tetragonal AuCuIn2O2Se2 [P-4m2, #115] by TM => E_form -0.63 eV/atom
tetragonal Mn8Sn [I4/mmm, #139], +2% uniaxial strain along [001], other dimensions held by PBEsol => D(E) averaged from about 0.2 eV below to about 0.2 eV above E_F 1.194 states/eV per atom, energy relative to the unstrained structure 4.814 meV atom⁻¹, uniaxial tensile stress (negative in compression) 6.500 GPa
tetragonal Fe2NiPt [P4/mmm, #123] by SCAN+rVV10 => calculated energy gap 0.00 eV
orthorhombic CSi4Sn3 [Pmm2, #25], +2% biaxial strain in the (001) plane by PBEsol => volume per atom 21.9 A^3/atom
Ta4FeCu3 [P4/mmm], on the lattice of Zr4FeCu3 by r²SCAN => bulk modulus B 94 GPa
monoclinic AgCuS3Sc2Te [Cm, #8] by PBEsol => E_form -0.99 eV/atom
monoclinic ordered Ba0.5Sr0.5O2 [C2/m, #12], at 12 GPa by r²SCAN => average electron effective mass 0.55 m₀
Hf4GaS8 [F-43m] by HSE12 => D(E) averaged from about 0.4 eV below to about 0.4 eV above E_F 0.315 states/eV per atom
Pb3CdSe4 [Amm2], at 4 GPa by r2SCAN+rVV10 => d_max from Se to its first coordination shell 3.092 Å, relative volume change -8.088 %
Zr3TiSb4 [P-3m1] by LDA (remark: doubtful: it includes the strain energy of another functional's geometry) => energy difference ΔE with respect to the P3m1 ordered configuration 2.803 meV atom⁻¹
cubic NbPt3 [Pm-3m, #221] by r2SCAN+SOC => D(E) averaged from about 0.2 eV below to about 0.2 eV above E_F 1.301 states/eV per atom, Fermi velocity averaged over the Fermi surface 2.357 10⁵ m/s
orthorhombic trifluorophosphine [Ama2, #40], at 8 GPa by r2SCAN+D3(BJ) => calculated minimum direct energy gap 6.176 eV
Ba3BiO [Pm-3m], +1% biaxial strain in the (111) plane by PBEsol => volume per atom 31.3 A^3/atom
Ni5Ge [C2/m], +2% biaxial strain in the (100) plane by r²SCAN => a-axis length 7.648 Å, b-axis lattice constant 3.630 Å, c-axis lattice parameter 5.054 Å, volumetric mass density 9.087 g/cc, mean distance to the closest neighbouring atom 2.428 Å, minimum first-shell coordination distance d_min of Ni 2.418 Å
tetragonal CrNi9Rh2 [P4/mmm, #123] by PBEsol => calculated energy gap 0.00 eV
rhombohedral ordered ErTe0.5S0.5 [R-3m, #166] by HSE06 => magnetization M 1.50 Bohr magnetons per atom
TaV2Cr4Mo [Pmmm] by r²SCAN => calculated energy gap 0.00 eV
orthorhombic nitrosyl fluoride [P212121, #19] by r2SCAN+D3(BJ) (remark: doubtful: it relaxed to a cell whose proportions differ from the given one's by over 8%) => E_form -0.48 eV/atom
NaIn4I5 [R-3m], +2.4% biaxial strain in the (0001) plane by r2SCAN+rVV10 => calculated minimum direct energy gap 1.512 eV
tetragonal Ni3Pt5 [I-4m2, #119] by rev-vdW-DF2 => magnetization M 0.32 Bohr magnetons per atom
Ba3Sr3Pb2SbGe3 [C2], +2% biaxial strain in the (010) plane by r²SCAN => volume per atom 35.8 A^3/atom
orthorhombic Hf6TaZr [Amm2, #38] by r²SCAN => volumetric mass density 12.74 g/cc, mean distance to the closest neighbouring atom 2.988 Å, a-axis length 4.703 Å, b-axis lattice constant 7.873 Å, c-axis lattice parameter 9.455 Å, average distance from the Hf site to its first coordination shell 3.243 Å
trigonal HfHgN2 [P3m1, #156] by vdW-DF-C09 => hole effective mass m_h* harmonically averaged over directions 0.235 m₀
tetragonal ordered K0.25Rb0.75LiTe [I4mm, #107], -1% biaxial strain in the (001) plane by HSE06 => calculated minimum direct energy gap 3.142 eV, energy relative to the unstrained structure 0.723 meV atom⁻¹, average in-plane stress (tensile positive) -0.367 GPa